Task: estimate the DFT-PBE result for the (100) surface of Hf<sub>4</sub>ZnSi in I422 (9.9 Å film).
Answer: mean distance to the nearest neighbour 2.716 Å, distance between the film's outermost nuclei 8.251 Å and shortest distance between two atoms 2.631 Å

Task: estimate the DFT-PBEsol result for the (111) surface of L12 AuCu3 in Pm-3m (8.6 Å film).
Answer: mean distance to the nearest neighbour 2.576 Å, distance between the film's outermost nuclei 6.513 Å and shortest distance between two atoms 2.548 Å

Task: estimate the DFT-PBEsol result for the (110) surface of TiRu<sub>2</sub>Cu in P4/mmm (4.3 Å film).
Answer: mean distance to the nearest neighbour 2.524 Å, distance between the film's outermost nuclei 2.881 Å and shortest distance between two atoms 2.517 Å

Q: What does DFT-PBE give for the (110) surface of zinc-blende InSb in F-43m (14.1 Å film)?
A: The mean distance to the nearest neighbour is 2.860 Å, the distance between the film's outermost nuclei is 12.31 Å and the shortest distance between two atoms is 2.845 Å.

Q: What does DFT-PBE give for the (100) surface of Ti2GeSi3 in C2 (8.5 Å film)?
A: The mean distance to the nearest neighbour is 2.558 Å, the distance between the film's outermost nuclei is 6.580 Å and the shortest distance between two atoms is 2.507 Å.

Q: What does DFT-PBE give for the (010) surface of orthorhombic PtSi in Pnma (5.4 Å film)?
A: The mean distance to the nearest neighbour is 2.396 Å, the distance between the film's outermost nuclei is 3.502 Å and the shortest distance between two atoms is 2.382 Å.

Q: What does DFT-PBEsol give for a (100) film of Au3In (about 7 Å thick, with Co for the outermost Au)?
A: The mean distance to the nearest neighbour is 2.541 Å, the height between the outermost atoms is 4.747 Å and the distance from a replaced site to the nearest atom of the rest of the film is 2.630 Å.

Q: What does DFT-PBE give for the (101) surface of anti-ThCr2Si2-type Ce2BiO2 in I4/mmm (3.9 Å film)?
A: The mean distance to the nearest neighbour is 2.403 Å, the distance between the film's outermost nuclei is 2.000 Å and the shortest distance between two atoms is 2.210 Å.